{"formula": "tetragonal Li5Cd4In2VS12", "sg": "P-4, tetragonal", "xc": "hybrid DFT (HSE06)", "calculated band gap [eV]": 1.6}
{"formula": "Y2NiSiO6", "sg": "I-42d", "xc": "r2SCAN+U", "D_calc [g/cm³]": 5.00, "energy above the convex hull of competing phases [meV atom⁻¹]": 107}
{"formula": "Z-phase CrTaN", "sg": "P4/nmm", "xc": "DFT (r2SCAN)", "atomic volume [Å3/atom]": 11}
{"formula": "tetragonal LiCr4Se5 (112) surface", "sg": "I4/m, tetragonal", "xc": "r2SCAN+rVV10", "surface energy γ [J/m^2]": 0.7}
{"formula": "orthorhombic Mg3SbP", "sg": "P21212, orthorhombic", "xc": "r2SCAN+rVV10", "net magnetization [Bohr magnetons per atom]": 0.0}
{"formula": "triclinic Cu2FeAlO5", "sg": "P1, triclinic", "xc": "r2SCAN+U", "D_calc [g/cm³]": 5.26, "energy above the convex hull of competing phases [meV atom⁻¹]": 43}
{"formula": "monoclinic Sc2Te3", "sg": "P21/m, monoclinic", "experiment": "Sc2Te3 (hexagonal): density 5.29 g/cm³ (298 K); Sc2Te3 (phase not stated): cohesive energy 4.38 eV per atom (heats of formation)", "xc": "r2SCAN+rVV10", "D_calc [g/cm³]": 5.23, "cohesive energy (E_coh) [eV per atom]": 4.60}
{"formula": "Bi2VTe5", "sg": "P-1", "xc": "r2SCAN+rVV10", "atomic volume [Å3/atom]": 33}
{"formula": "Mn3Au", "sg": "P63/mmc", "xc": "DFT (r2SCAN)", "K0 [GPa]": 101}
{"formula": "LiCoMn2S4", "sg": "I-42m", "xc": "DFT (r2SCAN)", "atomic volume [Å3/atom]": 20}
{"formula": "orthorhombic Cs2HgSn", "sg": "Cmcm, orthorhombic", "xc": "HSEsol", "E_f [eV per atom]": -0.3}
{"formula": "triclinic Mo5Si2", "sg": "P1, triclinic", "xc": "DFT (r2SCAN)", "net magnetization [Bohr magnetons per atom]": 0.0}